A15 trimolybdenum silicide (Pm3̄n, cubic), vanadium on the silicon site, 1 of 8 replaced / HSE06 / density of states within about 0.4 eV of the Fermi level 0.445 states/eV per atom
Zr₃MgN (Pmmm, orthorhombic) / EV93 / density of states within about 0.4 eV of the Fermi level 0.619 states/eV per atom
In₂ZnAg₉ (P4/mmm, tetragonal) / PBEsol / density of states within about 0.4 eV of the Fermi level 0.297 states/eV per atom
Mg₂EuGe₂ (Fmmm, orthorhombic) / BEEF-vdW / density of states within about 0.4 eV of the Fermi level 0.989 states/eV per atom / spin polarisation near the Fermi level 66.88 % / largest spin moment on one atom 6.618 μB
W3MoGe2Si6 (C2/m), Al substituting for Si (next to 3 Mo, 5 Si and 2 W), 1 in 18 / HSE06 / density of states within about 0.4 eV of the Fermi level 0.135 states/eV per atom
Zr3NbTa2Au4 (Amm2) / HSE12 / density of states within about 0.4 eV of the Fermi level 0.553 states/eV per atom / energy of mixing from Nb2TaAu2 and Zr2TaAu2 in the I4/mmm structure -0.154 meV/atom
Nb10Ge7 (P-31m), neutral Nb vacancy (site 3 of 3), 34-atom cell / PBEsol / density of states within about 0.4 eV of the Fermi level 0.525 states/eV per atom
Ga₆Zr₁₀C (P3̄1m, trigonal) / HSE06 / density of states within about 0.4 eV of the Fermi level 0.578 states/eV per atom
ordered Sr₀.₅Ca₀.₅RuGe (P4mm, tetragonal) / N12 / density of states within about 0.4 eV of the Fermi level 0.507 states/eV per atom
Pb₃CoZr₅ (P6₃/mcm, hexagonal) / PBEsol / density of states within about 0.4 eV of the Fermi level 0.882 states/eV per atom
Cu3Au-type Ir₃Nb, Li_Nb defect, 1 of 8 replaced / LDA / density of states within about 0.4 eV of the Fermi level 0.589 states/eV per atom
VCrMnGe (F-43m), neutral V-on-Ge antisite, 32-atom cell / PBEsol (remark: doubtful) / density of states within about 0.4 eV of the Fermi level 0.686 states/eV per atom / spin polarisation near the Fermi level -53.01 % / net spin moment of the cell 14.79 μB / largest spin moment on one atom 1.305 μB
PtSr₂NSb (P4/mmm, tetragonal), In_Sb defect, 1 of 6 replaced / r2SCAN+SOC / density of states within about 0.4 eV of the Fermi level 0.304 states/eV per atom
delta3-molybdenum mononitride, Pd_Mo defect (site 1 of 2), 1 of 16 replaced / PBEsol / density of states within about 0.4 eV of the Fermi level 0.422 states/eV per atom
In₂AgSc₃ (P4/mmm, tetragonal), neutral v_Sc defect (12-fold site), supercell of 24 atoms / PBEsol / density of states within about 0.4 eV of the Fermi level 0.874 states/eV per atom
Al₉Cu₂Ir (P4/mmm, tetragonal) / vdW-DF-C09 / density of states within about 0.4 eV of the Fermi level 0.331 states/eV per atom